First-principles data

formula, symmetry, system, method, remark, result
reaction Ru(C2H5)Cp(CO)2* + O* → Ru(C2H5)(CO)2* + cyclo[CH(O)CHCHCHCH]* on Ru(0001), -, -, harmonic transition-state theory on optB88-vdW//rev-vdW-DF2, "the same calculation in rev-vdW-DF2 missed its lab check on barriers; only an estimate, as no saddle converged", "base-10 logarithm of the per-site forward rate constant in s⁻¹ at 200 °C and unit coverages -2.9; base-10 logarithm of the per-site forward rate constant in s⁻¹ at 300 °C and unit coverages 0.1; base-10 logarithm of the per-site forward rate constant in s⁻¹ at 400 °C and unit coverages 2.3; log10 of the reverse rate constant in s⁻¹ at 300 °C, per site at unit coverages 0.8"
"EtOH adsorbed on hydroxylated wurtzite ZnO(10-10), with 3.0 terminal OH, 3.0 bridging OH and 3.0 H2O per nm²", -, "coverage 0.75 per nm², intact", r2SCAN+rVV10, not checked against measurements, adsorption energy (negative if bound) -0.82 eV
4H-SiC, P63mc, "interstitial Co, net spin 1 μB at charge 0 and 0 μB at charge -1", DD-r2SCAN, one charge is never the lowest (negative U), transition level ε(0/-1) measured from the VBM 2.17 eV; transition level ε(0/-1) measured down from the CBM 1.34 eV
β-Si₃N₄ (0001) facet functionalized with NH₂ at 6.0/nm² and NH at 6.0/nm², -, "C atom (in C5H13O2Si; bonded to 2 H, C and Si) of the adsorbed product of the step N-H* + Si(nPr)(OMe)3 → N-Si(nPr)(OMe)2* + MeOH, coverage 0.67 per nm²", r2SCAN ΔSCF on r2SCAN+rVV10 geometries, not checked against measurements; the product may have lower forms, "core-level C 1s binding-energy shift (relative to C bonded to 2 H, C and Si in gaseous Si(nPr)(OMe)3) -1.29 eV; initial-state part of the C 1s shift (relative to C bonded to 2 H, C and Si in gaseous Si(nPr)(OMe)3) -0.37 eV; final-state (screening) part of the C 1s shift (relative to C bonded to 2 H, C and Si in gaseous Si(nPr)(OMe)3) -0.92 eV"